HISS+SOC run on tetragonal V3Te2 (space group I4/mmm) finished: density of states within about 0.2 eV of the Fermi energy = 0.371 states/eV per atom
TM run on Pt4In, (100)-cut slab, about 9 Å thick ({310} on the underlying cubic axes), with Ir for the outermost Pt finished: density of states within about 0.2 eV of the Fermi energy = 1.249 states/eV per atom
r²SCAN run on orthorhombic MoP2(100) (space group Cmc21), 9.4 Å film finished: density of states within about 0.2 eV of the Fermi energy = 0.599 states/eV per atom
BEEF-vdW run on Mg2Ir3Zn6, (100) film, about 9 Å thick (on the ordered crystal's own axes), with Cd for the outermost Mg finished: density of states within about 0.2 eV of the Fermi energy = 0.452 states/eV per atom
GGA-PBEsol run on Ba3Zn2Ge4, (110)-cut slab, about 8 Å thick (on the ordered crystal's own axes) finished: density of states within about 0.2 eV of the Fermi energy = 0.586 states/eV per atom
r²SCAN run on rutile VO2(110) (space group P42/mnm), 12.8 Å film finished: density of states within about 0.2 eV of the Fermi energy = 0.291 states/eV per atom, spin polarization near the Fermi level = 100 %, largest local magnetic moment (spin contribution) = 1.087 μ_B
rev-vdW-DF2 run on hexagonal ordered Hf0.5Ti0.5Pd2Al(11-20) (space group P-6m2), 10.6 Å film finished: density of states within about 0.2 eV of the Fermi energy = 0.760 states/eV per atom
r²SCAN run on orthorhombic Ti3C(010) (space group Immm), 12.5 Å film finished: density of states within about 0.2 eV of the Fermi energy = 0.815 states/eV per atom